{"formula": "a-Al2O3 slab with 7.2 surface OH per nm²", "case": "Mo(CO)6 adsorbed on a full inhibitor layer of isopropanol (bound by iPrOH + OH* → C3H7O* + H2O; 3.6 per nm²), 1.11 nm² periodic slab model", "xc": "ωB97M-V//r2SCAN+rVV10", "remark": "not checked against measurements; one patch of a glass that a learned potential made; the slab has a lower form", "molecular adsorption energy (negative if bound) [eV]": -0.58}
{"formula": "amorphous gallium zinc oxide with an atomic Ga:Zn ratio of 2:1", "case": "Ga atom (neighbours O at 1.84, 1.87 and 1.88 Å; nearest metal Zn at 2.80 Å; 2.07 Å from the defect) with the most spin in its sphere at an O vacancy (charge +1; the missing O was bonded to 2 Ga and 1 Zn; nearest metals Zn at 1.9 Å, Ga at 2.1 Å, Ga at 2.3 Å, Ga at 3.5 Å and Zn at 3.8 Å)", "xc": "r2SCAN", "remark": "not checked against measurements; a learned potential made the glass; this method's Ga and In couplings were 30 to 70% too small in two measured radicals; the isotropic part lacks core polarization; this form is never the stable one in HSE06", "isotropic ⁶⁹Ga hyperfine coupling [MHz]": 1483, "principal ⁶⁹Ga hyperfine value (smallest in size) [MHz]": 1415, "principal ⁶⁹Ga hyperfine value (middle in size) [MHz]": 1416, "principal ⁶⁹Ga hyperfine value (largest in size) [MHz]": 1618}